DFT results

PBE+D3 gives the (010) surface of Hg6SeTe5 (Cm) (13.7 Å film) an electron affinity of 4.49 eV.
HSE03 gives gallium on the zinc site in K$_{4}$ZnP$_{2}$ (R$\bar{3}$m) (under +3% of biaxial strain in the (0001) plane (on the ordered crystal's own axes), 1 in 4) (remark: doubtful) a net spin magnetic moment per cell of 1 Bohr magnetons.
r²SCAN gives a neutral iron monovacancy in FePdSi$_{4}$ (R$\bar{3}$m) (24-atom cell) a mean radial shift ⟨Δr⟩ of the defect's first neighbours (negative if inward) of -0.073 Å and a maximum change in position of a host atom of 0.534 Å.
PBE+D3(BJ) predicts that a (010)-oriented Pb$_{3}$GeSn$_{2}$ surface (Imm2) (7.0 Å film) has a D(E) averaged from about 0.2 eV below to about 0.2 eV above E$_{F}$ of 0.629 states/eV per atom.
PBE+D3(BJ) predicts that a neutral gallium antisite on the selenium site (site 1 of 2) in InGa$_{3}$Se$_{2}$S$_{2}$ (P3m1) (32-atom cell) (remark: doubtful: the moment doesn't fit the electron count, so bands are partly filled on this k-mesh) has a calculated HOMO-LUMO energy gap ΔE$_{HL}$ of 0.000 eV.
GFN1-xTB (tight binding) predicts that Al$_{2}$PAs (Pmc2$_{1}$) has a cell volume per atom of 21.4 Å³/atom.
GGA-PBE gives the (0001) surface of KMo3S3 (P63/m) (8.8 Å film) (remark: doubtful: it includes the strain energy of another functional's geometry) a surface energy of 1.05 J/m².
LDA predicts that a (110)-oriented LiAg$_{2}$Ge surface (Fm$\bar{3}$m) (4.5 Å film) (remark: doubtful: it includes the strain energy of another functional's geometry) has a surface energy of 0.83 J/m².
GGA-PBEsol predicts that Ni2GeSi (Pmc21) has a cell volume per atom of 12.5 Å³/atom.
GGA-PBEsol predicts that Fe$_{5}$PtNi$_{4}$ (P4/mmm) has a net spin moment of 1.61 μ_B/atom.
GGA-PBEsol gives a neutral Al vacancy in InAlN2 (P3m1) (36-atom cell) (remark: doubtful: the moment doesn't fit the electron count, so bands are partly filled on this k-mesh) a net spin magnetic moment per cell of 2.833 Bohr magnetons and a maximum site-projected spin moment of 0.445 Bohr magnetons.
PBE+D3(BJ) gives a (10$\bar{1}$0)-oriented wurtzite CdSe surface (P6$_{3}$mc) (3.7 Å film) a valence band maximum below the vacuum level of 5.60 eV. Measurements on CdSe (P63mc) find an ionisation energy of 6.65 eV.
PET-MAD-S 1.6 (machine-learned potential) predicts that Li$_{2}$La$_{2}$Si$_{2}$Ge (Cmc2$_{1}$) has a cell volume per atom of 21.4 Å³/atom.
GGA-PBEsol predicts that the (11-20) surface of CSi3 (R3m) (4.9 Å film) has an average nearest-neighbor distance ⟨d$_{NN}$⟩ of 1.979 Å, a separation of the film's two opposite outermost atomic planes of 4.489 Å and a closest atom–atom distance of 1.808 Å.
optB88-vdW gives niobium on the tantalum site in a sheet of TaIrTe$_{4}$ (25% Nb) an electron affinity of 4.54 eV.
GGA-PBE predicts that a neutral Sb vacancy (6-fold site) in a sheet of Sb2Se3 (30-atom cell, Se-rich) has a ΔE$_{f}$ of 1.98 eV.
PET-OMat-S+D3(BJ) (machine-learned potential) predicts that a two-dimensional structure of InGaS$_{2}$ (P$\bar{3}$m1) (3 layers) has a cleavage energy of 0.31 J/m².
GGA-PBE predicts that a (11$\bar{2}$0)-oriented TiCu surface (P$\bar{6}$m2) (5.4 Å film) has a surface energy of 1.52 J/m².
GGA-PBE predicts that NiBi$_{2}$ (C2/m) has a closest atom–atom distance of 2.625 Å.
PET-OMat-S (machine-learned potential) gives InGa$_{2}$Sb$_{3}$ (P3m1) a cell volume per atom of 32.2 Å³/atom.
LDA predicts that Ta$_{3}$Mo$_{5}$ (Im$\bar{3}$m) has a cell volume per atom of 15.7 Å³/atom.
GGA-PBEsol gives neutral interstitial chlorine in tetragonal CsAuCl$_{3}$ perovskite (30-atom cell) a maximum change in position of a host atom of 2.379 Å.
SevenNet-0 (machine-learned potential) gives a (111)-oriented CoCu$_{3}$ surface (Pm$\bar{3}$m) (4.1 Å film) a surface energy of 1.46 J/m².
vdW-DF-cx gives Li$_{2}$RuSb$_{2}$ (Cmcm) a D(E) averaged from about 0.4 eV below to about 0.4 eV above E$_{F}$ of 0.495 states/eV per atom.